{"formula": "YRh2Zn4", "sg": "P42/mnm", "case": "(100) surface, 14.7 Å film", "xc": "SOGGA", "theoretical E_gap [eV]": 0.0}